Task: estimate the GGA-PBEsol result for vanadium substituting for Nb in high-temperature tetragonal niobium oxyphosphate (1-in-4 replacement).
Answer: substitution energy 1.98 eV

Q: What does optB88-vdW give for the Ir_In defect (6-fold site) in In3Ni2 [P-3m1, trigonal] (1-in-18 replacement) (remark: doubtful: it includes the strain energy of another functional's geometry)?
A: The substitution energy is 1.17 eV.

Task: estimate the r²SCAN result for Sn substituting for Al in Y3AlN [Pm-3m] (1 in 8).
Answer: substitution energy -0.87 eV

Q: What does GGA-PBEsol give for Al substituting for Ge in Ba2GeP2 [P21/c] (1 in 8)?
A: The substitution energy is 0.12 eV.

Q: What does GGA-PBEsol give for a Zn atom occupying a B lattice site in tetragonal CuHg$_2$BSe$_4$ [I-4] (sublattice concentration 1/5)?
A: The substitution energy is -0.77 eV.

Q: What does HSE give for Al substituting for Si (site 2 of 4) in RuSi4P4 [P1] (1 in 16) (remark: doubtful: it includes the strain energy of another functional's geometry)?
A: The substitution energy is 1.00 eV.

Task: estimate the r2SCAN+D3(BJ) result for Br substituting for O in alpha-TeO2 [P41212] (1 in 16) (remark: doubtful: it includes the strain energy of another functional's geometry).
Answer: substitution energy 3.07 eV

Q: What does HSE give for the Ni_Zn defect (site 1 of 4) in Zn9AgIr2 [P4/mmm, tetragonal] (1-in-36 replacement) (remark: doubtful: it includes the strain energy of another functional's geometry)?
A: The substitution energy is -0.22 eV.